DFT results

Si, migration of the Sb interstitial, q = +1; RPA+ on r2SCAN's orbitals (remark: In r2SCAN a form with the displaced host atom further from the guest, or the host further rearranged, lies up to 0.3 eV below the lowest compact form; r2SCAN's gap at that k-point is only 0.36 eV in one structure, and the RPA is unsure at small gaps); migration barrier (in all three dimensions) 0.73 eV
ZnGaON (space group Pca21), Mg at the Ga position (Mg(Ga)); HSE06 (remark: further charges may be stable); transition level above valence band (0/-1) 0.65 eV; transition level below conduction band (0/-1) 2.02 eV
PtSi3As2 (space group P1), vacant As site (Va(As)), at (0.94, 0.56, 0.59) on Wyckoff site 1a, growth optimized to form this defect; r2SCAN with HSE06 band edges (remark: further charges may be stable); formation energy with Fermi level in mid gap 2.52 eV
(11-20) NaNd3GeS7 surface (space group P63), outermost layer Nd, subsurface S; r2SCAN (remark: 4f levels left out); filled surface states above valence top 0.41 eV; empty surface states below conduction bottom 0.57 eV; tensile surface stress averaged over directions 0.0 N/m
Nb3Te0.5Au0.5 (space group Pm-3n), substitutionally disordered alloy; r2SCAN; mean nearest neighbour distances (Nb–Te) 2.94 Å; mean nearest neighbour distances (Nb–Au) 2.93 Å
(021) B33 ZrAl surface, outermost layer Al, subsurface Zr; r2SCAN; tensile surface stress averaged over directions 2.1 N/m
BaSrMgSi2O7 (space group P21), vacant Si site (Va(Si)), site 2a: 0.44 0.47 0.6; r2SCAN with HSE06 band edges; unpaired electrons (charge +2) 0.00; unpaired electrons (charge +1) 1; unpaired electrons (charge 0) 0.00; unpaired electrons (charge -1) 1; unpaired electrons (charge -2) 0.00; unpaired electrons (charge -3) 1
PdGeSeS2 (space group C2/m), Pd vacancy; r2SCAN+rVV10 with HSE06 band edges (remark: further charges may be stable); unpaired electrons (charge +1) 1; unpaired electrons (charge 0) 0.00; unpaired electrons (charge -1) 1; unpaired electrons (charge -2) 0.00
Sr(OH)2 (space group Pnma), Y at the Sr position (Y(Sr)), at the chemical potential limit most favorable to the defect; r2SCAN with HSE06 band edges; formation energy with Fermi level at valence band top (charge +1) -2.79 eV; formation energy with Fermi level at valence band top (charge 0) 2.87 eV; formation energy with Fermi level at valence band top (charge -1) 8.61 eV
(001) Y3Ru surface (space group Pnma), outermost layer Ru, subsurface Y; r2SCAN; outer atoms move out from slab middle (Ru) -0.64 Å
3C-SiC (space group F-43m), vanadium at the Si position; HSE06 (remark: shallow levels aren't counted); highest stable charge 1 e; lowest stable charge -1 e
Mg2CdSe3 (space group Cc), In at the Cd position (In(Cd)); r2SCAN+rVV10 with HSE06 band edges (remark: further charges may be stable); unpaired electrons (charge +1) 0.00; unpaired electrons (charge 0) 1
Ti4GeSi7 (space group I212121), Si migration by the vacancy mechanism, path: the easiest that leads in all three directions; r2SCAN on a learned potential's paths; migration barrier in all three directions 0.72 eV
Y2MoO3(SeO3)3 (space group P-1), F at the O position (F(O)), atomic position 2i: 0.08, 0.6, 0.38; r2SCAN with HSE06 band edges; zero phonon line (hole capture at charge 0) 3.01 eV; relaxation energy (hole capture at charge 0) 1.36 eV; mean phonon energy (hole capture at charge 0) 55 meV; lower bound on the Huang Rhys factor (hole capture at charge 0) 24.8; classical barrier to nonradiative capture (hole capture at charge 0) 0.50 eV; emission peak if radiative (hole capture at charge 0) 1.65 eV
CrNbF6 (space group I4/mmm), Cr/Nb site exchange, charge: 0; r2SCAN+U; energy to exchange two nearby atoms 1.11 eV
TmIrSn (space group P-62m), migration of the Ir interstitial, path: the easiest that leads in all three directions; r2SCAN on a learned potential's paths; migration barrier in all three directions 1.29 eV
BaB2Se4 (space group Cc), vacant Se site (Va(Se)), site 4a: 0.1 0.22 0.53; r2SCAN+rVV10 with HSE06 band edges (remark: further charges may be stable); unpaired electrons (charge +2) 0.00; unpaired electrons (charge +1) 1; unpaired electrons (charge 0) 0.00
(010) Zn2SnGeN4 surface (space group Pmn21), outermost layer Zn2N2, subsurface SnGeN, from the bulk band edges; r2SCAN; electron affinity 4.53 eV
SbO2F (space group Cc); r2SCAN with HSE06 band edges; p type limit above valence band 2.22 eV; n type limit below conduction band 0.19 eV
LaCuSe2 (space group P21/c), Mg at the Cu position (Mg(Cu)), at the chemical potential limit most favorable to the defect; r2SCAN with HSE06 band edges (remark: further charges may be stable); formation energy with Fermi level at valence band top (charge +1) 0.22 eV; formation energy with Fermi level at valence band top (charge 0) 1.93 eV
rock-salt MgSe (space group Fm-3m), interstitial Mg; r2SCAN with HSE06 band edges (remark: further charges may be stable); transition level above valence band (+2/+1) 2.60 eV; transition level below conduction band (+2/+1) 0.06 eV; transition level above valence band (+1/0) 2.64 eV; transition level below conduction band (+1/0) 0.01 eV
SrCuTeF (space group P4/nmm), Te vacancy; HSE06 (remark: further charges may be stable); transition level above valence band (+2/0) 0.40 eV; transition level below conduction band (+2/0) 2.14 eV; transition level above valence band (0/-1) 1.86 eV; transition level below conduction band (0/-1) 0.68 eV; transition level above valence band (-1/-2) 2.05 eV; transition level below conduction band (-1/-2) 0.50 eV
(110) CuAlSeS surface (space group Cc), outermost layer S, subsurface Al, S and Al, from the bulk band edges; HSE06; electron affinity 3.49 eV
chalcopyrite AgAlS2 (space group I-42d), N at the S position (N(S)), at the chemical potential limit most favorable to the defect; r2SCAN with HSE06 band edges (remark: further charges may be stable); formation energy with Fermi level at valence band top (charge +2) 3.07 eV; formation energy with Fermi level at valence band top (charge +1) 3.45 eV; formation energy with Fermi level at valence band top (charge 0) 2.66 eV; formation energy with Fermi level at valence band top (charge -1) 3.62 eV
CsMnI3 (space group P63/mmc), (10-10) surface, ending in CsI over 2 I, from the bulk band edges; r2SCAN+U+rVV10; electron affinity 2.03 eV
FeIr4 (space group I4/m), (110) surface, ending in half a plane of Fe over Ir; r2SCAN; moment within spheres of topmost atoms (Fe) 3.34 μB
CuIn0.625Ga0.375Se2 (space group I-42d), substitutionally disordered alloy; r2SCAN; volume 23.5 Å³/atom
(010) orthorhombic KNbO3 surface, outermost layer a half layer of O, subsurface KNbO; r2SCAN; surface energy 0.98 J/m2
BiInTe (space group Pnma), Bi/Te site exchange, charge: 0; r2SCAN+rVV10; energy to exchange two nearby atoms 0.65 eV
(110) Ba4GeSiS8 surface (space group Pmc21), outermost layer 2 S (out of Ba2GeSiS4), subsurface Ba2GeSiS2 (out of Ba2GeSiS4) and 3 S; r2SCAN+rVV10; filled surface states above valence top 0.81 eV; empty surface states below conduction bottom 0.14 eV; tensile surface stress averaged over directions 0.2 N/m
Y2WO6 (space group P212121), (010) surface, ending in half a plane of Y over 4 O, 3 O, YO, Y, 3 O, W2O, W2O, 3 O, Y, YO, 3 O, 4 O, 4 Y and 4 O; r2SCAN; filled surface states above valence top 0.28 eV; tensile surface stress averaged over directions -0.6 N/m
MgHfCl6 (space group P-31c); r2SCAN+rVV10; exfoliation energy 11.1 meV/Å²; exfoliation energy 48 meV/atom; layer ionisation energy 8.51 eV